DFT results

| Crystal | System | Method | Remark | a_iso(⁷³Ge) [MHz] | ⁷³Ge dipolar hyperfine constant T (A∥ = a_iso + 2T) [MHz] |
|---|---|---|---|---|---|
| alpha-Ge | Co substitutional (CoGe), at the measured lattice, charge -1, spin 1, about C3v symmetry, nucleus: Ge with 4 Ge at 2.45 to 2.46 Å, 6.14 Å from the atom with the most spin, mean of 3 alike | DFT-HSE06 | sensitive to the k-mesh; the isotropic part lacks core polarization | -2.87 | 0.20 |